Task: estimate the PBEsol+SOC result for AgRhCo$_4$Al$_6$ in I4/mmm, no. 139 (remark: doubtful: it includes the strain energy of another functional's geometry).
Answer: RhCo$_2$Al$_3$–AgCo$_2$Al$_3$ mixing energy (P4/mmm endmembers as reference) 23.26 meV atom⁻¹